Calculated properties

Bi4S3Te3 [C2/m], sheet, 1 layer
functional: PBE+D3(BJ)
electron affinity: 4.71 eV

Ga2AlSb3 [Imm2], (100) surface, 8.7 Å thick film
functional: rVV10
electron affinity: 4.10 eV

ordered Sc0.6In0.4N [I4/mmm], (110) surface, 4.5 Å thick film
functional: vdW-DF-C09
electron affinity: 3.41 eV

CdO [F-43m], (110) surface, 7.3 Å film
functional: DFT-PBE
electron affinity: 5.02 eV

In3Ga2AlP6 [C2], (100) surface, 6.0 Å thick film
functional: DFT-r2SCAN
electron affinity: 4.66 eV

chalcopyrite cadmium germanium phosphide [I-42d], (110) surface, 4.0 Å thick film
functional: DFT-r2SCAN
electron affinity: 4.38 eV
lab value: CdGeP2 (chalcopyrite, I-42d): electron affinity 3.98 eV

β-silicon nitride, (0001) surface, 7.3 Å thick film
functional: revPBE+D3
electron affinity: 3.73 eV
lab value: Si3N4 (amorphous): electron affinity 2.1 eV

PbSiGe2 [R3m], (11-20) surface, 4.2 Å thick film
functional: DFT-PBE
electron affinity: 4.31 eV

ordered GaP0.4As0.6 [Imm2], (100) surface, 5.9 Å thick film
functional: HSE06@PBE
electron affinity: 4.64 eV

matlockite (PbFCl) [P4/nmm], (100) surface, 6.1 Å thick film
functional: DFT-PBEsol
electron affinity: 3.00 eV

ordered CdS0.5Se0.5 [P3m1], (11-20) surface, 4.3 Å thick film
functional: DFT-PBE
electron affinity: 3.80 eV

scandium aluminate [R-3], (11-20) surface, 7.6 Å thick film
functional: DFT-PBE
electron affinity: 2.92 eV